{"formula": "tetragonal Cr2Th3N6", "sg": "I4/mmm", "xc": "DFT-r2SCAN", "net magnetic moment μ [μB per atom]": 0.00}